When ordered Cs0.5K0.5AgF3 (No. 97) is calculated with LAK, the density of states within about 0.4 eV of the Fermi level is 0.269 states/eV per atom.
When Ti5TaCo4(110) surface (No. 123) (8.3 Å film) is calculated with EAM (force field), the surface energy is 1.69 J/m².